crystal, symmetry, system, method, remark, result
Sr₃Ag₂Zn₂P₄, P-3m1, under biaxial strain of +2.4% in the (10-10) plane, PET-OMat-S (machine-learned potential), -, cell volume per atom 23.5 Å3/atom
Ge₂Si₃, Imma, "(010) in-plane biaxial strain of +2%, no out-of-plane cell relaxation", DFT (PBEsol), doubtful, CBM effective mass 0.18 mₑ